First-principles data

| crystal | symmetry | system | method | remark | result |
|---|---|---|---|---|---|
| amorphous In-Ga-Zn-O (In:Ga:Zn = 3:2:1) | - | In atom (bonded to 5 O; to 6 O without the defect; 2.42 Å from the defect) at an O vacancy (charge +2; the missing O was bonded to 2 In and 1 Ga; nearest metals Ga at 2.1 Å, In at 2.4 Å, In at 2.4 Å, In at 3.5 Å and Ga at 3.7 Å) | r2SCAN | such values missed their lab check, which had only other elements; a learned potential made the glass | indium-115 quadrupolar coupling C_Q 277 MHz; EFG tensor asymmetry 0.77 |
| wurtzite AlN containing 4.17 at.% neodymium relative to total cations | - | 0 GPa, one Al46Nd2N48 quasirandom supercell, spatially uniform +P to −P switching through P6_3/mmc | HSE06 on r2SCAN+rVV10 geometries | 4f levels left out | calculated bandgap energy (at the transition state) 4.26 eV |
| aqueous reaction HF + H16Ge10O (SMILES [OH][Ge]12[GeH2][GeH]3[GeH2][GeH]([GeH2][GeH]([GeH2]3)[GeH2]1)[GeH2]2) → H17FGe10O (SMILES [OH][Ge]1([F])[GeH2][GeH]2[GeH2][GeH]([GeH3])[GeH2][GeH]([GeH2]2)[GeH2]1) | - | 1 M undissociated species in pure water, implicit solvent only | ωB97M-V/SMD//B3LYP-D4 | checked against only a few measurements; the continuum hydrates HF too weakly | reaction free energy at 25 °C -13.9 kJ/mol; ΔrE (electronic) -41.8 kJ/mol |
| aluminium nitride (AlN) | - | Ga–Hf defect pair (GaAl–HfAl), charge 0, spin 1/2, about C1 symmetry, nucleus: Al with 4 N at 1.87 to 1.90 Å, 5.33 Å from the atom with the most spin | r2SCAN on HSE06 geometries | the isotropic part lacks core polarization | a_iso(²⁷Al) 27.6 MHz; ²⁷Al anisotropic hyperfine constant b (A∥ = a + 2b) 1.28 MHz |
| α-cristobalite SiO2(101) with 4.9 single silanols per nm² | - | band of the twist of CH2 bonded to C and Ru (mixed with the rock of CH2 bonded to C and Ru; 2 modes per cell) at the reacting site after the step O-H* + Ru(EtCp)(dmpd) → O-Ru(dmpd)* + EtCpH (dmpd = 2,4-dimethylpentadienyl), 1.6 nm² cell | rev-vdW-DF2 | such values missed their lab check in r2SCAN+rVV10; the product may have lower forms | harmonic band position averaged over modes with intensities as weights 824 1/cm |
| monoclinic ZrO2 | P21/c | Al on Zr's site next to Cl on O's site, charge +1, spin 1/2, on the O site with 3 Zr at a mean 2.09 Å, about C1 symmetry, nucleus: O with 4 Zr at 2.14 to 2.41 Å, 2.51 Å from the atom with the most spin | HSE06 | this charge is never the stable one | p-orbital spin population in the atom's PAW sphere 0.023 electrons |
| Ge(100)-(2×1), with one H on each dimer atom | - | band of the rock of CH3 bonded to N (mixed with the N-C stretch of CH2 bonded to C and N; the higher in wavenumber of 2 such; 2 modes per cell) at the reacting site after the step Ge-H* + Hf(NEtMe)4 → Ge-Hf(NEtMe)3* + HNEtMe, 1.3 nm² cell | PBEsol | the product may have lower forms | harmonic band position averaged over modes with intensities as weights 1227 1/cm |
| the reaction N2O* → N2* + O* on Ir(111) precovered with 2.9 CH2CHCH2 per nm² | - | 1.03 nm² cell | harmonic transition-state theory on RPBE//rev-vdW-DF2 | the reactant is unbound in this method, so this means little | log10 k_fwd (s⁻¹) at 200 °C 12.8; log10 k_fwd (s⁻¹) at 300 °C 12.8; log10 k_fwd (s⁻¹) at 400 °C 12.9 |
| aqueous [Sr(C2O4)(OH)(H2O)5]⁻ | - | distorted dodecahedral, singlet, ligand bound by 2 carboxyl O; ligand, in any protonation state: oxalate | B3LYP-D4/C-PCM with no outer waters | - | d(O–H) of the most positively charged hydrogen 0.970 Å; zero-point energy 400.3 kJ/mol; strontium coordination number (CN) 8 |
| amorphous In-Ga oxide (In:Ga = 2:1) | - | hydroxyl's O at interstitial H (charge +1) | r2SCAN with half a core hole | such values missed their lab check; a learned potential made the glass; some sites include a lasting rearrangement of the glass | ⟨E_onset⟩ of the O K edge (mean of 33 sites, σ_abs = 0.25 Mb, broadening 1 eV, aligned to exp. ZnO peak) 533.43 eV; O K-edge XANES onset energy (minimum across 33 sites, 0.25 Mb cross-section criterion, 1 eV broadening, energy scale aligned with the measured ZnO peak) 532.55 eV; O K-edge XANES onset energy (maximum across 33 sites, 0.25 Mb cross-section criterion, 1 eV broadening, energy scale aligned with the measured ZnO peak) 534.42 eV; O K-edge onset std. dev. (1σ, 33 sites) 0.47 eV; mean O K-edge absorption onset over the 7 sites bonded to 2 In (cross-section threshold 0.25 Mb, 1 eV broadening, calibrated to the measured ZnO peak) 532.94 eV; photon energy at which the O K-edge cross-section first reaches 0.25 Mb, averaged over the 4 sites bonded to 2 In and 1 Ga (1 eV broadening, calibrated to the measured ZnO peak) 533.56 eV |
| interstitial H in amorphous In-Zn oxide (In:Zn = 1:5) | - | 150-atom sample no. 2 | HSE06 + transition-state theory with r2SCAN prefactors | a learned potential made the glass; the activation energy is too high, to judge by measurements | base-10 logarithm of the diffusivity prefactor D0 in cm²/s in the +1 charge state, 100–400 °C -1.0 |
| nitrogen dangling bond with three Ga neighbours plus an added F atom, near the interface of an Al2O3 on GaN(0001) stack | - | at a depth of 1.2 Å in GaN, measured from interface 2 between its N face (000-1) and Al2O3 | TASK | one site in one model; a lower structure may be missing; the passivant doesn't stay bonded at the defect; the defect moves or rebonds away from this site; its depth differs with its charge; the same calculation in HSE06 missed its lab check | thermodynamic charge-state transition energy (0/-1) from the valence band top of GaN 0.11 eV; thermodynamic charge-state transition energy (-1/-2) from the valence band top of GaN 1.13 eV |
| ferroelectric lithium metatantalate | No. 161 | Ta-site Re (ReTa) | HSE06 | spin-orbit coupling matters here, and is left out; less sure for a partly filled d or f shell; the host's gap is unsure | (+2/+1) thermodynamic transition level above the valence band edge 2.85 eV; (+2/+1) thermodynamic transition level below the conduction band edge 2.57 eV; (+1/0) thermodynamic transition level above the valence band edge 3.12 eV; (+1/0) thermodynamic transition level below the conduction band edge 2.31 eV; (0/-1) thermodynamic transition level above the valence band edge 3.38 eV; (0/-1) thermodynamic transition level below the conduction band edge 2.05 eV |
| O vacancy with added H and F near the interface of SiO2 on Si(001) (model 2) | - | 0.8 Å from interface 1 on the Si side | HSE06 | one site in one model; shallow levels aren't counted | charge state stable for all Fermi levels in the Si band gap 0.00 e |
| reaction Hf(MeCp)2* + H* → Hf(MeCp)* + MeCpH* on Si-terminated HfSi(210) (axes b < c < a) | - | MeCpH: 1-methylcyclopentadiene | harmonic transition-state theory on RPBE//rev-vdW-DF2 | only an estimate, as no saddle converged | log10(k_rev/s⁻¹) at 300 °C, per site at unit coverages 11.4 |
| the reaction Al(EtCp)(CH3)* → Al(CH3)* + (EtCp)* on Al-terminated NiAl(100) | - | - | harmonic transition-state theory on r2SCAN+rVV10//rev-vdW-DF2 | the same calculation in rev-vdW-DF2 missed its lab check on barriers | log10(k_rev/s⁻¹) at 300 °C, per site at unit coverages -2.6 |
| amorphous In-Ga-Zn-O (In:Ga:Zn = 1:4:1) | - | O atom (bonded to 3 Ga; 3.71 Å from the defect) at an O vacancy (charge +2; the missing O was bonded to 3 In and 1 Ga; nearest metals In at 2.4 Å, In at 2.5 Å, In at 2.5 Å, Ga at 2.5 Å and Ga at 3.2 Å) | HSE06 on r2SCAN geometries | such values missed their lab check; a learned potential made the glass; includes a lasting rearrangement of the glass; the sign means little, as η is near 1 | ¹⁷O quadrupole coupling constant (C_Q) -4.58 MHz |
| amorphous In-Ga-Zn-O (In:Ga:Zn = 2:3:1) | - | O atom (neighbours Ga at 1.96 Å (which has 4 O), Ga at 2.02 Å (5 O), In at 2.19 Å (6 O), In at 2.35 Å (6 O)), defect-free, melt-quenched sample 3, broadened by 1 eV, energy scale aligned to the experimental peak of ZnO | r2SCAN with half a core hole | not checked against measurements; a learned potential made the glass | O K-edge absorption cross section at the 1st of 2 peaks 1.22 Mb; X-ray absorption cross-section σ at the 2nd of 2 O K-edge peaks 1.00 Mb |
| wurtzite beryllium monoxide | No. 186 | B interstitial (B(i)), in the most stable geometry along its diffusion pathway | PBEsol | depends on the cell's size; not checked against measurements | relaxation volume in charge state +3 with the Fermi level at the valence band maximum 6.3 Å³; relaxation volume at charge +3, Fermi level at the bottom of the conduction band 29.4 Å³ |
| the gas-phase ligand exchange Pt(acac)2 + SiCl4 → Pt(acac)Cl + SiCl3OC(CH3)(CHC(CH3)(O)) | - | acac: acetylacetonate | transition-state theory with Eckart tunneling on PBE0-D3(BJ)//ωB97X-D3(BJ) | not checked against measurements | log10(k∞/cm³ molecule⁻¹ s⁻¹) at 100 °C -32.7; log10(k∞/cm³ molecule⁻¹ s⁻¹) at 200 °C -29.0; log10(k∞/cm³ molecule⁻¹ s⁻¹) at 300 °C -26.6; log10(k∞/cm³ molecule⁻¹ s⁻¹) at 400 °C -24.9 |
| GaP | F-43m | interstitial Zn at the Ga core of the 30° Shockley partial, Burgers vector 1/6⟨112⟩, line along ⟨110⟩, glide plane (111), core structure: glide set, with its core atoms paired along the line, one defect per 15.4 Å of line | r2SCAN | this method missed its lab check in Si | segregation energy to the dislocation with EF at VBM + 0.42 eV, sign chosen so that positive means attraction 1.38 eV; segregation energy to the dislocation with EF at VBM + 1.47 eV, sign chosen so that positive means attraction 1.65 eV |
| intermediate in the aqueous cleavage of the Si-O bond of Si(OH)2F-OH by H2PO4⁻ | - | 3 further explicit waters, etchant at 1 mol/L, associative path; at this point: adduct | B3LYP-D4/C-PCM | - | Si–O distance to the leaving group 1.687 Å |
| monoclinic HfO2 | P21/c | Mg on Hf's site next to Ti on Hf's site, net spin 1 μB at charge -1 and 0 μB at charge -2 | DD-r2SCAN + one-dimensional multiphonon theory with HSE06 coupling | one charge is never the lowest (negative U); the host also self-traps holes; from an extrapolated curve; near or past the s-wave limit, so it only shows fast capture; such values missed their lab check badly, and real capture can be far faster | hole trapping cross-section at 300 K, direct multiphonon mechanism, trap charge -2 before capture 2.4e-12 cm² |
| adsorbate-free In2O3(111) (bixbyite) | - | reaction InCl3(CO)2* + 3 H* (on O) → In vacancy holding 3 H + InCl3(CO)2(g) at a top In atom (originally bonded to 5 O), simulation cell with a 1.78 nm² cross-section parallel to the surface | ωB97M-V//r2SCAN+rVV10 | not checked against measurements; a state may be metastable | energy change on desorption of the etch product 2.79 eV |
| Al-substituted Pbca HfO2 (antipolar orthorhombic), Al/(all cations) = 12.5%, compensating O vacancy site fraction = 3.12% | - | epitaxial constraint: polar phase (001), biaxial strain 0%, orientation of lowest energy for this phase, 1 SQS, Hf28Al4O62 | HSE06 on r2SCAN+rVV10 geometries | not checked against measurements; a more distorted form of the stress-free polar phase is lower | HOMO energy relative to the polar Pca2_1 film, anion-aligned 0.08 eV; CBO with respect to the polar Pca21 film, aligned at the anions 0.13 eV |
| gallium mononitride (GaN) | - | Ga-site Rh (RhGa), charge 0, spin 1, about C3v symmetry, nucleus: Ga with 4 N at 1.94 to 1.96 Å, 3.15 Å from the atom with the most spin, mean of 3 alike | PBEsol on HSE06 geometries | - | ⁶⁹Ga quadrupole coupling constant -3.24 MHz; spin density integrated over the atom's Voronoi cell 0.002 electrons |
| Ti2AlC | No. 194 | P interstitial (P(i)), lowest-energy site, P coordinated by 3 Al and 6 Ti, relative to gas-phase P2 | r2SCAN | not checked against measurements | solution energy E_sol excluding zero-point energy -1.42 eV; ZPE-corrected solution energy -1.40 eV |
| α-Al2O3 | R-3c | Tc on Al's site, charge -1, spin 1/2, about C3 symmetry, nucleus: Al with 6 O at 1.87 to 1.98 Å, 2.65 Å from the atom with the most spin | HSE06 | - | ²⁷Al quadrupolar coupling constant 2.45 MHz; asymmetry parameter of the electric-field-gradient (EFG) tensor 0.00; spin density integrated over the atom's Voronoi cell 0.007 electrons; atomic s spin population ρs (PAW sphere) -0.001 electrons; p-orbital spin population in the atom's PAW sphere -0.001 electrons; d-orbital spin population in the atom's PAW sphere 0.002 electrons |
| InN (P63mc) with S on 2.78% of the N sites (8.9×10²⁰ cm⁻³) | - | periodic array of neutral dopants, at the undoped r2SCAN lattice, no spin-orbit coupling | LAK on r2SCAN geometries | the same calculation in HSE06 missed its lab check | c-axis electron conductivity mass of the pristine host under equivalent rigid-band n-type doping 0.391 m₀; m*_opt ⊥ c (undoped host, rigid bands, same n) 0.425 m₀ |
| adsorbed Al monomer on Cu(110) stretched biaxially by 1.5% | - | - | transition-state theory on RPBE with r2SCAN+rVV10's prefactor | not checked against measurements | rate constant k_hop(25 °C) per path, second easiest direction 0.00024 s⁻¹; rate constant k_hop(100 °C) per path, second easiest direction 0.47 s⁻¹; rate constant k_hop(250 °C) per path, second easiest direction 2700 s⁻¹; rate constant k_hop(400 °C) per path, second easiest direction 320000 s⁻¹ |
| vapor-phase conversion of WH(O)F3 and AlH3 into WH2(O)F2 and AlH2F by exchange of ligands | - | - | PBE0-D3(BJ)//ωB97X-D3(BJ) | not checked against measurements | enthalpy of reaction at 298 K -69.2 kJ/mol |
| gas-phase dissociative ionization e⁻ + Cr(CO)5(CNMe) → Cr(CO)4(CNMe)⁺ + CO + 2 e⁻ | - | CNMe: methyl isocyanide | B2GP-PLYP-D3(BJ)//ωB97X-D3(BJ) | this method's mean absolute error is over its lab check's limit; the double hybrid and the other functionals disagree; a ground state's spin is unsure; spin-contaminated | thermodynamic threshold (T = 0 K) 10.43 eV |